First-principles data

We ran MACE-MPA-0 (machine-learned potential) on Ga3PAsSb in P3m1 (remark: without LO-TO splitting) and found that its maximum zone-center phonon frequency (no LO-TO splitting) is 333 1/cm. When tetragonal Fe4 Ni1 in No. 87 is calculated with PET-OMat-S (machine-learned potential) (remark: without LO-TO splitting), the maximum zone-center phonon frequency (no LO-TO splitting) is 286 1/cm.